First-principles data

According to r2SCAN, Bi diffusion along the Σ5 (310)[001] symmetric tilt grain boundary in fcc Cu (remark: this method missed its lab check) has a migration barrier of the Bi_Cu–V_Cu complex in the [001] direction of 1.70 eV and a migration barrier of the Bi_Cu–V_Cu complex in the [1-30] direction of 1.86 eV.